Simulation summary

Task: estimate the r2SCAN molecular dynamics result for one impact of a neutral 50 eV Ar atom on GaN(0001), with three Cl for every four top Ga atoms (incident along the normal, aimed at a point 0.1 Å from the highest atom, which is Cl, on a line that passes 0.13 Å from Cl 2.1 Å above the top and 0.40 Å from Ga at the top, slab at 0 K, depths below the host's highest atom, negative above it) (remark: one trajectory, not a mean).
Answer: gain in potential energy (at 0.8 fs) -0.02 eV, gain in potential energy (at 5 fs) 0.07 eV, gain in potential energy (at 9.2 fs) 1.14 eV, gain in potential energy (at 13.5 fs) 8.00 eV, gain in potential energy (at 18.8 fs) 26.23 eV and gain in potential energy (at 20.1 fs) 25.32 eV

Task: estimate the ωB97M-V//ωB97X-D3(BJ) result for gaseous W(CO)4(thf)⁻ (anion of: tetracarbonyl(tetrahydrofuran)tungsten).
Answer: ground-state spin multiplicity 2

Task: estimate the PBEsol on r2SCAN geometries result for Ga diffusion via vacancies in cubic Ni3Si [Pm-3m] (Ni-site species + V_Ni pair, chemical-potential range cut off by elemental precipitation or spontaneous vacancies, stability against other compounds not imposed) (remark: the same calculation in r2SCAN missed its lab check; an upper bound; diffusion in real samples may be far faster).
Answer: activation energy of diffusion with equilibrium vacancies (Ni-rich) 2.57 eV and activation energy of diffusion with equilibrium vacancies (Si-rich) 1.87 eV

Q: What does CCSD(T)//ωB97X-D3(BJ) give for the ReCl4 + SiCl4 abstraction channel of the gas-phase ReCl5 + SiCl3 reaction (remark: the same calculation in ωB97M-V missed its lab check on transition metals' reaction enthalpies; strong spin-orbit coupling is left out)?
A: The reaction enthalpy at 298 K is -196.2 kJ/mol.

Task: estimate the DFT (PBEsol) result for the band of the antisymmetric deformation of CH3 bonded to Si (2 modes per cell) at the reacting site after the step SiH3CH3(g) → SiH2CH3* + H* (at the two atoms of one dimer (bare Ge and bare Ge)) on pristine Ge(001)(2×1) (2.6 nm² per periodic cell) (remark: not checked against measurements; the product may have lower forms).
Answer: infrared intensity (per cell, field normal to the surface) 4.7 km/mol

Task: estimate the HISS result for Zn_Hf near the a-HfO2/a-InGaZnO4 interface (0.5 Å into amorphous HfO2 from interface 2, site bonded to 8 O, EF at the VBM of amorphous InGaZnO4, vs hcp Zn and hcp Hf) (remark: one site in one model; includes a wider rearrangement of the stack; not converged with the cell's size; a hybrid's energy for a metal is a doubtful reference; not checked against measurements).
Answer: formation energy (charge +2) 6.12 eV and formation energy (charge +1) 8.27 eV

Q: What does r2SCAN+rVV10 give for a rearranged configuration of the OH-covered amorphous Al2O3 surface after exchange of 0.9 OH groups per nm² for Br (1.11 nm² slab cell) (remark: a rebuilt layer, which a real surface needn't reach; one patch of a glass that a learned potential made)?
A: The number of broken back bonds in the cell is 1.

Q: What does r2SCAN on HSE06 geometries give for vanadium (V, which isn't a vacancy) on Ga's site in zinc-blende GaAs [F-43m] (charge -1, spin 3/2, about C3v symmetry, nucleus: Ga with 4 As at 2.42 to 2.46 Å, 4.15 Å from the atom with the most spin, mean of 3 alike) (remark: the isotropic part lacks core polarization; in a test radical the isotropic part was over 25% off the all-electron value)?
A: The isotropic ⁶⁹Ga hyperfine coupling a is 90.0 MHz and the axial ⁶⁹Ga hyperfine coupling b (A∥ = a + 2b) is 1.43 MHz.

Task: estimate the DFT (r2SCAN) result for an O atom (bonded to 1 In and 3 Zn; 3.89 Å from the defect) at an O vacancy holding two H (charge +2; as one H on metal and a hydroxyl; the missing O was bonded to 2 In and 2 Zn; nearest metals In at 2.1 Å, In at 2.1 Å, Zn at 2.2 Å, Zn at 2.5 Å and Ga at 3.4 Å) in a-InGaZnO4 cooled at a rate of 3 × 10¹² K/s (remark: such values missed their lab check; a learned potential made the glass).
Answer: quadrupole coupling C_Q of ¹⁷O -2.89 MHz and field-gradient asymmetry η 0.56

Task: estimate the HSE06 on r2SCAN+rVV10 geometries result for oxygen-doped 2H-WSe2 (P63/mmc) at a doping concentration of 2.0×10²¹ cm⁻³ (6.25% of Se sites) (periodically doped bulk layered solid, neutral dopants, cell held at the pristine r2SCAN+rVV10 size and shape, no spin-orbit interaction) (remark: not checked against measurements).
Answer: band velocity relative to the undoped band's (corrected for the array's band folding, conduction band, at the level that one electron per dopant would reach) 0.82, spectral weight kept by the unfolded band (conduction band, at the level that one electron per dopant would reach) 71 %, share of the band on O (conduction band, at the level that one electron per dopant would reach) 1.9 % and share of the band on the replaced atom before doping (conduction band, at the level that one electron per dopant would reach) 2.3 %

Task: estimate the r2SCAN+rVV10 result for a C atom (in C5HF6O2; bonded to O and 2 C, and to O of the surface) of reacted hexafluoroacetylacetone (enol) (split into C5HF6O2 (on Hf and O) and H (on O)) on bare, unpassivated (001) surface of the monoclinic polymorph of HfO2 (adsorbate coverage of 0.95 per nm²) (remark: the surface is metastable, as it has a lower form; other products may be lower).
Answer: bond length C-O 1.42 Å, shortest bond length C-C 1.51 Å, longest bond length C-C 1.56 Å, bond length C-O (to the surface) 1.38 Å and height above the adsorbate-free surface's top heavy atom 1.1 Å

Task: estimate the DFT (r2SCAN) result for Os on N's site in Nb2N [P-31m] (the lowest of the inequivalent sites, rich limits set by the pure elements or spontaneous vacancies, ignoring other compounds) (remark: not checked against measurements).
Answer: solution energy (Nb-rich, Os from bulk Os) 4.38 eV and solution energy (N-rich, Os from bulk Os) 7.53 eV

Q: What does HSE06 on r2SCAN geometries give for a Zn atom (bonded to 4 O; 2.49 Å from the defect) at two interstitial H from a split H2 (charge 0; as one H on metal and a hydroxyl; the metals nearest to either H are Zn at 1.6 Å, Zn at 1.7 Å, Zn at 2.5 Å, Zn at 2.5 Å and In at 2.7 Å) in indium zinc oxide (amorphous, 1 In per 3 Zn) (remark: such values missed their lab check; a learned potential made the glass; includes a lasting rearrangement of the glass)?
A: The quadrupole coupling C_Q of ⁶⁷Zn is -15.5 MHz.

Q: What does r2SCAN+rVV10 give for one triplet O2 molecule in glassy Y2O3 (at rest in the lowest-energy site of one cell, centered 1.37 Å from the nearest atom of the pristine glass, shortest O–O contact 2.54 Å) (remark: a learned potential made the glass; bonds of the glass change; the search can miss sites where the gas takes an electron or reacts; counted from a lower form of the glass; the gas is partly an ion, which semilocal DFT favours; some of the gas's spin passes to the glass)?
A: The harmonic wavenumber of the guest with the glass held still (highest mode) is 1260 cm-1, the harmonic wavenumber of the guest with the glass held still (2nd highest mode) is 270 cm-1, the harmonic wavenumber of the guest with the glass held still (3rd highest mode) is 240 cm-1, the harmonic wavenumber of the guest with the glass held still (4th highest mode) is 200 cm-1, the harmonic wavenumber of the guest with the glass held still (5th highest mode) is 150 cm-1 and the harmonic wavenumber of the guest with the glass held still (6th highest mode) is 90 cm-1.

Task: estimate the rev-vdW-DF2 result for the band of the Si-O stretch of O bonded to Hf and Si (mixed with the Hf-O stretch of O bonded to Hf and Si; one mode per cell) at the reacting site after the step O-H* + HfCl4 → O-HfCl3* + HCl on silylated α-cristobalite SiO2(101) (OSiMe3 coverage 2.4 nm⁻², OH coverage 2.4 nm⁻²) (1.6 nm² per periodic cell) (remark: not checked against measurements; one of several forms of this termination; the product may have lower forms).
Answer: infrared intensity (per cell, field normal to the surface) 230 km/mol

Q: What does r2SCAN ΔSCF on HSE06 geometries give for a Zn atom (bonded to 4 O at 1.87 to 2.16 Å; 2.3 Å from the defect's centre; 0.8 Å into the amorphous InGaZnO4 from the interface) at an O vacancy (charge +2; 0.2 Å into the amorphous InGaZnO4 from the interface) in a stack of a-Al2O3 on a-InGaZnO4 (remark: atoms' shifts narrowly missed their lab check; one small model of the interface; includes a wider rearrangement of the stack)?
A: The core-level Zn 2p binding-energy shift (relative to the same atom without the defect) is 0.87 eV.

Q: What does r2SCAN on HSE06 geometries give for a pair made of a Ge-on-Si substitution and a B-on-C substitution in 4H-SiC (4H polytype, charge +1, spin 1, on the hexagonal site of Si and the quasi-cubic site of C, about C1 symmetry, nucleus: Si with 3 C at 1.88 to 1.89 Å and 1 B at 1.93 Å, 1.93 Å from the atom with the most spin) (remark: the ground state is unsure)?
A: The net spin on the atom (in its Voronoi cell) is 0.000 electrons.

Q: What does PBEsol ΔSCF on r2SCAN+rVV10 geometries give for an N atom (bonded to 2 C and Si, and to W of the surface) of intact adsorbed trimethyl(pyrrolidino)silane on bare W(110) (coverage 0.88 per nm²) (remark: not checked against measurements)?
A: The core-level N 1s binding-energy shift (relative to N bonded to 2 C and Si in gaseous SiMe3(NC4H8), after adding the adsorbate-free surface's work function) is 0.86 eV.

Q: What does rev-vdW-DF2//r2SCAN+rVV10 give for the Au(100) surface carrying 11.9 adsorbed sulfur atoms per nm², with no termination before adsorption (1.34 nm² slab cell) (remark: a rebuilt layer, which a real surface needn't reach; r2SCAN+rVV10 missed its lab check on level shifts)?
A: The work function is 6.00 eV and the change in work function from the unmodified surface is 0.70 eV.

Task: estimate the harmonic transition-state theory on rev-vdW-DF2 result for H loss from CH3CHCHC* to give CH2CHCHC* and H* on the Si-terminated (10-11) facet of hexagonal-phase MoSi2 (remark: this method missed its lab check on barriers).
Answer: log10 of the forward rate constant in s⁻¹ (200 °C) 0.4, log10 of the forward rate constant in s⁻¹ (300 °C) 2.6, log10 of the forward rate constant in s⁻¹ (400 °C) 4.1 and log10 of the backward rate constant in s⁻¹ (300 °C, per site at unit coverages) 2.1

Q: What does DD-r2SCAN give for O on the N site in sinoite (Si2N2O) (total magnetization (μB): 0 for q = -1, 1 for q = -2, metastable minimum for q = -2) (remark: one charge is never the lowest (negative U); such values missed their lab check)?
A: The relaxation energy (charge -1, from the geometry of charge -2) is 1.91 eV, the Huang Rhys factor (charge -1, from the geometry of charge -2) is 49, the effective phonon energy (charge -1, along the -1/-2 configuration coordinate) is 35 meV, the relaxation energy (charge -2, from the geometry of charge -1) is 1.25 eV, the Huang Rhys factor (charge -2, from the geometry of charge -1) is 35 and the effective phonon energy (charge -2, along the -1/-2 configuration coordinate) is 31 meV.

Q: What does LAK on r2SCAN geometries give for an O atom (bonded to 1 Ga and 2 Zn; 3.50 Å from the defect) at an O vacancy holding one H (charge -1; as H on metal; the missing O was bonded to 1 In, 1 Ga and 1 Zn; nearest metals Ga at 1.8 Å, Zn at 2.1 Å, In at 2.6 Å, Zn at 3.0 Å and Ga at 3.2 Å) in amorphous In-Ga-Zn oxide (In:Ga:Zn = 1:2:1) (remark: such values missed their lab check; a learned potential made the glass; it may ionize in a larger cell; metals trap two of the electrons, and in HSE06 such forms are almost never as stable as charge +1)?
A: The quadrupole coupling C_Q of ¹⁷O is 4.70 MHz.

Q: What does DD-PBE0 on r2SCAN+rVV10 geometries give for (La, N) co-substituted perovskite BaZrO3 (1 La on Ba sites and 1 N on O sites per 8 formula units) (most stable of the configurations tested, unstressed, C2 space group) (remark: not checked against measurements)?
A: The calculated band gap is 4.14 eV.

Task: estimate the LAK on r2SCAN geometries result for an O atom (bonded to 2 Ga and 1 Zn; 2.91 Å from the defect) at an O vacancy (charge +2; the missing O was bonded to 3 Ga; nearest metals Ga at 2.3 Å, Ga at 2.3 Å, Ga at 2.9 Å, Zn at 3.0 Å and Ga at 3.0 Å) in amorphous In-Ga-Zn oxide (In:Ga:Zn = 1:4:1) (remark: such values missed their lab check; a learned potential made the glass; includes a lasting rearrangement of the glass).
Answer: quadrupole coupling C_Q of ¹⁷O 4.94 MHz